First-principles data

antipolar orthorhombic (Pbca) Hf0.25Zr0.75O2 with Ti on 6.25% of the cation sites, stress-free, one quasi-random Zr23Hf7Ti2O64 cell by r2SCAN (remark: not checked against measurements) => short lattice constant of the pseudocubic cell 5.016 Å, intermediate axis length of the pseudocubic unit cell 5.074 Å, longest pseudocubic lattice constant 5.242 Å
α-quartz SiO2(10-10) with 7.6 vicinal silanols per nm², after adsorbing 3.1 HF per nm², 1.31 nm² surface cell by r²SCAN+rVV10 (remark: from a provisional projection) => back-bond strength as mean ICOHP before modification, Si–O bonds that stay intact at surface Si bonding to 1 added F -9.04 eV, back-bond strength as mean ICOHP after modification, intact Si–O bonds of surface Si bonded to 1 added F -9.24 eV
AlHMe2 adsorbed on Si(111), with one H on each top Si atom, intact molecule, surface coverage 0.87 nm^-2 by ωB97M-V//r²SCAN+rVV10 (remark: not checked against measurements; counts from the monomer, though the vapour can be largely dimers) => Ead (negative values indicate attraction to the surface) -0.49 eV
amorphous In-Ga-Zn oxide (In:Ga:Zn = 3:1:1), In atom (bonded to 6 O at 2.04 to 2.32 Å), defect-free, quenched sample 6 by LAK on r²SCAN geometries (remark: such values missed their lab check, which had only other elements; a learned potential made the glass) => ¹¹⁵In C_Q 276 MHz
InP (indium monophosphide) (F-43m, no. 216), Fe substituting for In at the P core of a 30° Shockley partial, Burgers vector 1/6⟨112⟩, line along ⟨110⟩, glide plane (111), core structure: glide set, with its core atoms paired along the line, one defect per 16.7 Å of line by r2SCAN (remark: this method missed its lab check in Si; includes the potential of a charged line, which depends on the cell) => binding energy to the dislocation (positive = attractive) at a Fermi level 0.49 eV above the VBM 0.17 eV, binding energy to the dislocation (positive = attractive) at a Fermi level 0.99 eV above the VBM 0.31 eV
NiF2(110), reaction Ni* + 2 F* + 2 HNMe2(g) → Ni vacancy + Ni(NMe2)2(g) + 2 HF(g) at a top Ni atom (originally bonded to 5 F), 1.20 nm² cell by r²SCAN+rVV10 (remark: this method missed its lab check on which materials etch; its electronic state is in doubt) => overall energy of reaction per atom etched 6.20 eV
attack of H3PO4(aq) that breaks the Si–N bond of Si(NHSiH3)(NH2)2-NH2 (a cluster representing silicon nitride), extra explicit waters: 3, etchant: 1 M, mechanism: associative by r²SCAN-D4/SMD//B3LYP-D4 (remark: this method missed its lab check; in ωB97M-V/SMD it lies below a neighboring minimum, so is no barrier from that side) => free energy of the second transition state (2 hydrogen transfers) with respect to the isolated reactants at 25 °C -40.9 kJ mol⁻¹
stibnite Sb2S3 (Pnma), Be on Sb's site, on the 4c site with 6 S neighbours at a mean 2.84 Å, with the pure elements as reservoirs by HSE06 (remark: not checked against measurements) => formation energy with the Fermi level at midgap -0.86 eV, stable charge state q at midgap EF -1 e, defect formation energy at the valence band maximum (q = +1) -1.42 eV, defect formation energy at the valence band maximum (q = -1) 0.06 eV
interstitial O near the interface of SiO2 on the polar faces of Al0.25Ga0.75N, 5.1 Å into the Al0.25Ga0.75N from interface 2, the N face, (000-1), of Al0.25Ga0.75N against SiO2, bonded to 2 Al + 2 Ga at charge +2, bonded to 3 Al at charge -2 by HSE06 (remark: one site in one model; includes a wider rearrangement of the stack; the defect moves or rebonds away from this site; this method missed its lab check; includes rebonding) => trap energy ET − Ev in Al0.25Ga0.75N band-edge reference, vertical transition +1 → 0 2.82 eV, lattice relaxation energy following the vertical +1 → 0 transition 1.22 eV, configuration coordinate displacement ΔQ for the +1/0 transition 18.8 amu^½ Å
bare (111) surface of cubic bixbyite Y2O3, C atom (in C2H5O; bonded to 2 H, O and C) of reacted EtOH (split into C2H5O (on Y) and H (on O)), adsorbed at an areal density of 0.52/nm² by HSE06 ΔSCF on r²SCAN+rVV10 geometries (remark: not checked against measurements; other products may be lower) => ΔBE C 1s vs. C bonded to 2 H, O and C in EtOH(g) -1.07 eV
Cu (Fm-3m), cleavage through a sheet of Ag on Cu sites in the (100) plane, 3.92 Ag per nm² or 1 per 4 primitive cells of the plane, neutral cell, cut between atomic planes 1.79 Å apart by r2SCAN (remark: this method missed its lab check) => segregation energy per Ag atom from the bulk to the relaxed fracture surface (negative for an embrittler) -0.68 eV, relative change in relaxed W_sep vs. the pure crystal -12.3 %
CHCHC adsorbate on delta-Ni2Si(100) indexed with b < a < c, Ni termination, precovered with Si at 15.3 nm⁻², surface cell area 1.05 nm² by r²SCAN+rVV10//rev-vdW-DF2 (remark: the same calculation in rev-vdW-DF2 missed its lab check on clean surfaces) => formation energy w.r.t. CH4(g) + H2(g) 3.96 eV, coverage-induced change in adsorption energy from the clean surface (positive if weaker) 0.09 eV
amorphous In-Ga-Zn oxide (In:Ga:Zn = 4:2:3), Ga atom (neighbours O at 1.82 and 1.97 Å; H at 1.68 Å; nearest metal Zn at 2.76 Å; 1.68 Å from the defect) with the most spin in its sphere at an O vacancy holding one H (charge 0; as H on metal; the missing O was bonded to 1 In, 1 Ga and 1 Zn; nearest metals Ga at 2.1 Å, Zn at 2.2 Å, In at 2.5 Å, Zn at 3.0 Å and Zn at 3.5 Å) by LAK on r²SCAN geometries (remark: not checked against measurements; a learned potential made the glass; it may ionize in a larger cell; the isotropic part lacks core polarization; this form is never the stable one in HSE06) => A_iso(⁶⁹Ga) 2984 MHz, principal value of A(⁶⁹Ga) with the smallest magnitude 2904 MHz, intermediate-magnitude principal value of the ⁶⁹Ga hyperfine tensor 2906 MHz, principal ⁶⁹Ga HFCC (largest in magnitude) 3143 MHz
clean Ti(0001), ordered monolayer of the thiol C10H5F17S (R-SH → RS* + ½ H2, R = 1H,1H,2H,2H-perfluorodecyl), grafting density 2.25 molecules/nm², 1 per simulation cell by rev-vdW-DF2 (remark: r2SCAN+rVV10's magnetism here may be an artefact; without spin, though the layer may be magnetic) => number of gauche torsions along the tails, Ng 0 per cell, avg. no. of bonds to substrate 4 per molecule, average S(molecule)–Ti(surface) bond distance 2.54 Å
β-trisilicon tetranitride, O interstitial defect complexed with substitutional Mg on the Si site, charge -1, spin 1/2, about Cs symmetry, nucleus: N with 3 Si at 1.74 Å, 2.97 Å from the atom with the most spin by HSE06 => nitrogen-14 hyperfine interaction tensor eigenvalue closest to zero -0.30 MHz, intermediate-magnitude principal value of the ¹⁴N hyperfine tensor -0.33 MHz, ¹⁴N hyperfine A-tensor eigenvalue with the largest absolute value 2.52 MHz, core contribution to A_iso(¹⁴N) -0.81 MHz
TiF3* dissociation to TiF2* and F* on C54-phase TiSi2(131) with mixed Si/Ti termination (indexed with a < b < c) by harmonic transition-state theory on optB88-vdW//rev-vdW-DF2 (remark: the same calculation in rev-vdW-DF2 missed its lab check on barriers) => log10(kf/s⁻¹) at 200 °C 1.7, log10(kf/s⁻¹) at 300 °C 3.6, log10(kf/s⁻¹) at 400 °C 5.0, lg(k_rev/s⁻¹) at 300 °C, site-normalised, unit coverages 3.3
aqueous Sn(OH)3-OSn(OH)3 + F⁻ reaction (Sn–O cleavage, SnO2 cluster model), +2 explicit H₂O, c(etchant) = 1 mol/L, metal first coordinates the entering group, alternative to the most favorable path found by ωB97M-V/SMD//B3LYP-D4 (remark: this method missed its lab check; the metal has fewer neighbors than in many solids, so may react far more easily than its film; the metal may hold too few waters; ωB97M-V's barriers on metals are below measured ones; forms with a further bridge, which can be much lower, were left out) => Gibbs free energy of activation ΔG‡ at 25 °C for the greatest climb from the reactants or any previously reached minimum 44.8 kJ mol⁻¹
beta-gallia (C2/m, no. 12), substitutional Ca on the Ga site complexed with substitutional Al on the Ga site, charge +1, spin 1, on the Ga site with 6 O at a mean 2.00 Å and the Ga site with 6 O at a mean 2.00 Å, about C1 symmetry, nucleus: Ga with 4 O at 1.80 to 1.90 Å, 1.9 Å from the atom with the most spin by HSE06 (remark: the isotropic part lacks core polarization) => ⁶⁹Ga principal hyperfine coupling constant (smallest in magnitude) -35.9 MHz, intermediate-magnitude principal value of the ⁶⁹Ga hyperfine tensor -38.1 MHz, ⁶⁹Ga A-tensor eigenvalue of largest magnitude -39.5 MHz
SiH2CH3 adsorbed on Si-terminated TaSi2(10-12) precovered with 3.9 N(CH3)2 per nm², 1.53 nm² cell by RPBE//rev-vdW-DF2 (remark: the same calculation in rev-vdW-DF2 missed its lab check on clean surfaces; the surface itself rearranges) => E_f [CH4(g)/SiH4(g)/H2(g) reference] 0.58 eV, coverage-induced change in adsorption energy from the clean surface (positive if weaker) 0.62 eV
H3O⁺-assisted hydrolysis of Al(OH)2(H2O)–PH2 (a cluster mimicking AlP) at the Al–P bond in water, microsolvated by 3 additional H2O, c(etchant) = 1 mol/L, bond hydrolysis by LC-ωPBE-D3(BJ)/SMD//B3LYP-D4 (remark: this method missed its lab check; the change with temperature is unreliable; the metal has fewer neighbors than in many solids, so may react far more easily than its film; the metal may hold too few waters; ωB97M-V's barriers on metals are below measured ones) => log10 of the pseudo-first-order Eyring rate constant per bond in s⁻¹ at 80 °C and 1 mol/L etchant 7.6, log10 of the pseudo-first-order Eyring rate constant per bond in s⁻¹ at 160 °C and 1 mol/L etchant 6.6
CH3CH(CH3)CH3* → CH3CH(CH2)CH3* + H* on the Al-terminated NiAl(100) surface by harmonic transition-state theory on optB88-vdW//rev-vdW-DF2 (remark: the same calculation in rev-vdW-DF2 missed its lab check on barriers) => log10(kf/s⁻¹) at 200 °C 2.3, log10(kf/s⁻¹) at 300 °C 4.0, log10(kf/s⁻¹) at 400 °C 5.2, lg(k_rev/s⁻¹) at 300 °C, site-normalised, unit coverages -1.6, log10 of the reactive sticking coefficient at 300 °C -7.4
C2H5 adlayer on the Al/Cu-terminated (001) surface of η2-CuAl (axis setting b < c < a), surface cell area 1.23 nm² by RPBE//rev-vdW-DF2 (remark: not checked against measurements) => E_form per adsorbate (mean, 0.8 nm⁻², reference states CH4(g), H2(g)) 1.21 eV, E_form per adsorbate (mean, 2.4 nm⁻², reference states CH4(g), H2(g)) 1.27 eV, E_form per adsorbate (mean, 3.2 nm⁻², reference states CH4(g), H2(g)) 1.29 eV, E_form per adsorbate (mean, 4.1 nm⁻², reference states CH4(g), H2(g)) 1.37 eV, E_form per adsorbate (mean, 4.9 nm⁻², reference states CH4(g), H2(g)) 1.50 eV, E_form per adsorbate (mean, 5.7 nm⁻², reference states CH4(g), H2(g)) 1.63 eV
GaN(0001) with a 3:1 OH:H2O termination of the top-layer Ga atoms, reaction O-H* + Ti(NMe2)4 → O-Ti(NMe2)3* + HNMe2 (first ligand exchange), 1.05 nm² surface cell by r²SCAN+rVV10 (remark: not checked against measurements; the polar slab has an unscreened field) => adsorption energy prior to reaction, negative for binding -0.80 eV
O migration (inward) at ZrSi2(021) (Si termination), cell axes ordered c < a < b, 1.6 O/nm², inward from its most stable site on the surface to its most stable site up to 2.58 Å deep by BEEF-vdW + harmonic transition-state theory on rescaled rev-vdW-DF2 geometries and vibrations (remark: not checked against measurements; a lower route may have been missed) => lg(k/s⁻¹) at 200 °C -17.0, lg(k/s⁻¹) at 300 °C -11.7, lg(k/s⁻¹) at 400 °C -8.1
Hg substituting for Al at the Σ9 (221)[1-10] symmetric tilt grain boundary in fcc Al, one Hg atom per 0.48 nm² of boundary, pulled along its normal at 0 K with the lateral lattice held, 80-site bicrystal 5.6 Å across at its narrowest with boundaries 14 Å apart, strain counted from the clean bicrystal's length, tension positive by PBEsol => normal stress at 18% strain 8.3 GPa, normal stress at 19.5% strain 8.6 GPa
monoclinic HfO2 (P21/c), Nb on Hf's site, in its lowest form at each charge by HSE06 (remark: the supercell may bias an open shell's anisotropy; not checked against measurements) => (+1/0) charge transition level above the VBM at -1.5% hydrostatic volume change 3.805 eV, (+1/0) charge transition level above the VBM at +1.5% hydrostatic volume change 3.715 eV, ε(+1/0) − E_VBM at -2% biaxial (001) strain 3.915 eV, ε(+1/0) − E_VBM at +2% biaxial (001) strain 3.648 eV, defect level E(+1/0) − Ev, uniaxially stressed along [100] to -1% strain 3.800 eV, defect level E(+1/0) − Ev, uniaxially stressed along [100] to +1% strain 3.697 eV
supported cluster of 2 zinc atoms on bare β-Mo2N(001), lowest total energy among the structures sampled, no cluster-surface reaction by RPBE (remark: the same calculation in r2SCAN+rVV10 missed its lab check) => cluster binding energy per atom vs. separated adatoms on the surface (positive = bound) -0.19 eV, detachment energy of one atom to an isolated adatom -0.38 eV, formation energy per atom with respect to bulk metal 0.10 eV, Eb/n relative to isolated gas-phase atoms (positive = bound) 0.64 eV
F migration (inward) at IrSi(011) (Si termination), cell axes with b < a < c, weakest-bound atom of 5.1 F/nm² adsorbed (4 per cell), the other adatoms kept on the surface, from the most stable surface site into the most stable site within the top 2.15 Å by BEEF-vdW + harmonic transition-state theory on rescaled rev-vdW-DF2 geometries and vibrations (remark: not checked against measurements; a lower route may have been missed) => lg(k/s⁻¹) at 200 °C -46.0, lg(k/s⁻¹) at 300 °C -35.9, lg(k/s⁻¹) at 400 °C -28.7
reaction Hf(cyclo[C(CH2)CHCHCHCH])(MeCp)* → Hf(MeCp)* + cyclo[C(CH2)CHCHCHCH]* on Si-terminated HfSi(210) (axes b < c < a) by harmonic transition-state theory on r²SCAN+rVV10//rev-vdW-DF2 (remark: the same calculation in rev-vdW-DF2 missed its lab check on barriers) => lg(k_rev/s⁻¹) at 300 °C, site-normalised, unit coverages 8.2
rutile GeO2 (P42/mnm), Ni on Ge's site, net spin 1 μB at charge -1 and 2 μB at charge -2 by HISS (remark: such values missed their lab check) => lattice relaxation energy in charge state -1, starting from the relaxed structure of charge state -2 1.16 eV, Huang-Rhys parameter for charge state -1, from the relaxed geometry of charge state -2 15, effective phonon frequency ħΩ for charge state -1 in the -1/-2 configuration coordinate diagram 70 meV, lattice relaxation energy in charge state -2, starting from the relaxed structure of charge state -1 1.23 eV, Huang-Rhys parameter for charge state -2, from the relaxed geometry of charge state -1 17, effective phonon frequency ħΩ for charge state -2 in the -1/-2 configuration coordinate diagram 68 meV
Ta (P42/mnm), Fe migration by the interstitial mechanism by PBEsol on r²SCAN geometries (remark: not checked against measurements) => highest saddle-point energy along the Fe diffusion path relative to bulk Fe 2.57 eV
F_ad on PtSi(011) (Si termination), in the b < a < c setting, F surface density 1.3 atoms/nm², global-minimum site by RPBE on rescaled rev-vdW-DF2 geometries (remark: the same calculation in rev-vdW-DF2 missed its lab check on pure metals) => adsorption energy of F from gaseous HF with release of ½ H2(g), negative for exothermic adsorption -1.65 eV